At the hybrid DFT (HSE06) level, CdKRb$_2$F$_6$ in P2$_1$/c, No. 14 shows a largest magnitude of the magnetisation integrated over one F-centred atomic sphere of 0.23 μ_B and a largest magnitude of the magnetisation integrated over one Cd-centred atomic sphere of 0.23 μ_B.